Computed values

DFT-r2SCAN run on Ta2Ge [I4/mmm] finished: heat of formation = -0.2 eV/atom
HSE12 run on Mg2ScPd3 [P4/mmm] finished: mean density of states in a window of roughly ±0.2 eV centred on E_F = 0.244 states/eV per atom
DFT-r2SCAN run on YCuTe2 [R3m], on the lattice of CuInTe2 (remark: without LO-TO splitting) finished: highest phonon wavenumber at q = 0 (without LO–TO splitting) = 239 cm⁻¹
rSCAN run on ZrSrO2Se [P4mm] finished: volume = 20 Å³ per atom
BLYP run on LaZnInGa2 [Imm2] finished: theoretical bandgap energy = 0.0 eV
DFT-r2SCAN run on CaTe [P6_3/mmc], +0.5% uniaxial strain along [1-100] finished: cell length a = 4.475 Å, cell parameter along the c axis = 7.642 Å, ρ = 4.216 g/cm^3, mean NN distance = 3.208 Å, minimum distance from Te to its nearest neighbors = 3.208 Å, longest Te–neighbour distance in the first coordination sphere = 3.213 Å; vs measured: unstrained CaTe (B1, Fm-3m): density 4.33 g/cm³
DFT-PBEsol run on Cd2GeSiAs4 [I-4], at 6 GPa finished: volume = 22 Å³ per atom
DD-r2SCANH+SOC run on Cd2MgPbTeSSe2 [P1] finished: theoretical bandgap energy = 2.3 eV
DFT-r2SCAN run on InAl2PAs2 [Imm2], at 1 GPa (remark: without LO-TO splitting) finished: highest phonon wavenumber at q = 0 (without LO–TO splitting) = 438 cm⁻¹
DFT-r2SCAN run on InCu2BS4 [I-4] finished: Voigt–Reuss–Hill shear modulus = 38.82 GPa, E_Hill = 102.1 GPa, maximum zone-centre vibrational frequency of the computational cell = 584.1 cm⁻¹, alloy formation enthalpy from the I-42d parent compounds CuInS2 and CuBS2 = 26.84 meV atom⁻¹, Poisson's ratio from the Hill-averaged bulk and shear moduli = 0.315, polycrystalline longitudinal elastic wave velocity v_l = 5.632 km/s
optB86b-vdW run on AlCu2Ba [R-3m], +2.25% uniaxial strain along [0001], other dimensions held finished: mean density of states in a window of roughly ±0.2 eV centred on E_F = 0.519 states/eV per atom, ⟨v_F⟩ = 5.737 10⁵ m/s
PET-MAD-S 1.6 (machine-learned potential) run on Hf2MgC [P6_3/mmc] finished: Voigt–Reuss–Hill shear modulus = 58.57 GPa, E_Hill = 143.4 GPa, elastic modulus C11 = 206.0 GPa, elastic modulus C12 = 33.86 GPa, elastic modulus C13 = 37.78 GPa, elastic modulus C33 = 154.8 GPa